compound & symmetry & theory & volume [Å³ per atom] \\
\hline
PdAg$_2$Se & Cmcm, No. 63 & DFT (r2SCAN) & 18.5 \\